YPdAuIn (110) in No. 216, 4.8 Å film by PBEsol → calculated electronic band gap 0.00 eV
PdAg2GaF6 in No. 2 by HSE12s → calculated electronic band gap 0.00 eV